an adlayer of MoCp on Mo(321) (1.11 nm² surface supercell) was studied in optB88-vdW//rev-vdW-DF2 (remark: not checked against measurements; at best metastable in rev-vdW-DF2; lies above a mixture of thinner and denser layers in rev-vdW-DF2), where its mean formation energy per adsorbate (5.4 per nm², against Mo(s), CH4(g) and H2(g)) equals 5.76 eV.
Within LDA on r²SCAN+rVV10 geometries, paired Y_Hf and V_O at the 180° DW on (010) in o-HfO2 (Pca2_1) (with tetragonal displacements inverted across the wall and no slip of the polar layers, giving local Pbca order, defect associate of charge +1 occupying (0, 0, 0) and (0.25, -0.25, 0.25) in reduced coordinates of the nonpolar parent, 3-fold coordinated oxygen site, 53 Å² of wall per associate) (remark: not checked against measurements; uncorrected for its images' field, which can attract the wall) is found to have a binding energy to the wall (positive if they attract) of 0.026 eV and a size of its energy difference between the two domains of 0.000 eV.
Within r²SCAN, an O atom (neighbours Ga at 1.84 Å (which has 4 O), Ga at 1.84 Å (4 O), Zn at 2.21 Å (4 O); 2.7 Å from the defect) at an O vacancy holding one H (charge +1; as H on metal; the missing O was bonded to 1 In and 2 Ga; nearest metals Ga at 2.0 Å, In at 2.0 Å, Ga at 2.4 Å, Ga at 3.5 Å and Zn at 3.5 Å) in amorphous multicomponent oxide with In, Ga and Zn cations in a mole ratio of 2:3:1 (remark: not checked against measurements; a learned potential made the glass; without the cell's charged background, about 0.2 eV higher per unit of positive charge; with the core hole its sign may differ) is found to have an initial-state O 1s binding-energy shift (relative to its element's mean in the defect-free film) of -0.18 eV and an initial-state O 1s binding-energy shift (relative to the same atom without the defect) of 0.38 eV.
Within ωB97M(2)//PBE0-D3(BJ), the gas-phase reaction AlH2(NMe2) → AlH2 + NMe2 (remark: not checked against measurements) is found to have a bond dissociation enthalpy at 298 K of 406.6 kJ/mol.
A Ge atom occupying an Y lattice site (Ge_Y) in cubic Y2O3 (charge +1, on the Y site with 6 O at 2.25 to 2.33 Å, atom: O with 1 Ge at 1.82 Å and 3 Y at 2.50 to 2.55 Å, 1.8 Å from the defect) was studied in HSE06 ΔSCF on r²SCAN geometries (remark: such values missed their lab check), where its core-level O 1s binding-energy shift (relative to the perfect crystal) equals 1.26 eV.
Within r²SCAN+rVV10, vacancy-compensated In-doped HfO2 (monoclinic, P21/c) with 12.5% In on cation sites and 3.12% vacancies on O sites (stress-free, Hf28In4O62 SQS supercell, one configuration) is found to have a monoclinic angle of 99.1 degrees and a volume per cation site of 34.61 Å³.
Within rev-vdW-DF2, an ordered monolayer of the sulfonic acid C18H38O3S (R-SO3H → RSO3* + ½ H2, R = octadecyl) on bare Co(0001) (3.81 molecules per nm², 1 per cell) (remark: this kind of calculation missed its lab check; such changes were mostly too negative) is found to have a change in work function on coating of -0.53 eV.
TiO2 in the rutile structure with B on 2 of the Ti sites and 1 O site left vacant in 12 formula units (most stable ordering identified (P1), optimized at zero stress, undistorted rutile axes labeled so that a ≤ b) was studied in r²SCAN+rVV10 (remark: not checked against measurements; the rutile cell is partly reconstructed; the rutile cell can't hold a distortion that may lower it), where its lattice constant a equals 4.521 Å, its lattice constant b equals 4.669 Å, its lattice constant c equals 2.905 Å, its volume per formula unit equals 30.65 Å³ and its largest deviation of a cell angle from 90° equals 0.5 degrees.
MeNH2 adsorbed on fluorinated monoclinic HfO2(-111), with 18.3 F per nm² (coverage 0.76 per nm², intact) was studied in RPA@PBEsol//r²SCAN+rVV10 (remark: not checked against measurements; the surface is metastable, as it has a lower form; a bond of the surface opens), where its adsorption energy (negative if bound) equals -1.58 eV.
Within transition-state theory on optB88-vdW//r²SCAN+rVV10, the reaction O-H* + HfCpCl3 → O-Hf(C5H5)Cl2* + HCl (HfCpCl3 = trichloro(cyclopentadienyl)hafnium) on a-Ta2O5 (4.7 OH/nm²) (1.27 nm² supercell, gas pressure 10 Pa) (remark: r2SCAN+rVV10 missed its lab check on sticking probabilities; one patch of a glass that a learned potential made; other bonds change too; the slab has a lower form; with estimated vibrations) is found to have a log10 of the reverse rate constant in s⁻¹ (250 °C) of 9.7 and a log10 of the reaction probability per collision (250 °C) of 0.0.
Si3H8 adsorbed on Si-terminated IrSi(011) (axes b < a < c) was studied in r²SCAN+rVV10//rev-vdW-DF2 (remark: the same calculation in rev-vdW-DF2 missed its lab check on binding energies; some starts fell apart, so it may be short-lived), where its harmonic free energy of adsorption at 10 Pa (200 °C) equals 0.54 eV, its harmonic free energy of adsorption at 10 Pa (300 °C) equals 0.79 eV and its harmonic free energy of adsorption at 10 Pa (400 °C) equals 1.05 eV.
Within optB88-vdW//rev-vdW-DF2, the formation of Ir* and Cl* from IrCl* on the Ir(111) surface with Si preadsorbed at an areal density of 16.5 nm⁻² (1.03 nm² surface supercell) (remark: the same calculation in rev-vdW-DF2 missed its lab check on clean surfaces' barriers; the surface itself rearranges; the layer has a lower arrangement that the search missed; the saddle has no imaginary mode on a rigid slab; counts from the reactant's rearranged layer; the top may be too high, as its layer is in a higher form than the reactant's; the layer is metastable) is found to have a reverse activation barrier from the separately adsorbed products of 1.24 eV.
Within r²SCAN, the Al-terminated θ-CuAl2(110) / CsCl-type RhAl(110) junction (written bottom/top, 5:8 surface unit cells matched, mismatch strain up to 0.4%, each crystal twisted by 22° from the previous one (close-packed rows)) (remark: an idealized interface) is found to have an interlayer spacing (between the lower CuAl2 and the upper RhAl) of 2.06 Å, a shortest Al-Al distance (between the lower CuAl2 and the upper RhAl) of 2.55 Å, a shortest Al-Rh distance (between the lower CuAl2 and the upper RhAl) of 2.41 Å, a shortest Cu-Al distance (between the lower CuAl2 and the upper RhAl) of 2.59 Å and a shortest Cu-Rh distance (between the lower CuAl2 and the upper RhAl) of 2.72 Å.
Within scalar-relativistic LDA, a pair of neutral Ga and Bi atoms in vacuum (lowest state found, E(AB) − E(A) − E(B)) (remark: not checked against measurements) is found to have an interaction energy (0.35 Å apart) of 8898.3 eV, an interaction energy (0.4 Å apart) of 6139.1 eV, an interaction energy (0.45 Å apart) of 4346.0 eV, an interaction energy (0.5 Å apart) of 3104.8 eV, an interaction energy (0.6 Å apart) of 1645.8 eV and an interaction energy (0.7 Å apart) of 939.2 eV.
Within r²SCAN+rVV10, vacancy-compensated Mg-doped Hf0.5Zr0.5O2 (monoclinic, P21/c) with 6.25% Mg on cation sites and 3.12% vacancies on O sites (lattice-matched to the polar phase's (001) plane under 0% biaxial strain, own minimum-energy orientation, cation disorder from a single Hf15Zr15Mg2O62 SQS) is found to have a mean Bader charge of Mg of 1.77 e, a mean Bader charge of Hf of 2.71 e, a mean Bader charge of Zr of 2.67 e and a mean Bader charge of O of -1.36 e.
Within scalar-relativistic CCSD(T), an isolated pair of neutral Ni and Zr atoms (lowest electronic state found, classical scattering by the repulsive part of the potential, by centre-of-mass energy) (remark: not checked against measurements; less sure, as one determinant describes the pair poorly) is found to have a momentum-transfer cross section (at 100 eV) of 3.65 Å², a momentum-transfer cross section (at 300 eV) of 2.36 Å², a momentum-transfer cross section (at 1000 eV) of 1.36 Å² and a momentum-transfer cross section (at 3000 eV) of 0.722 Å².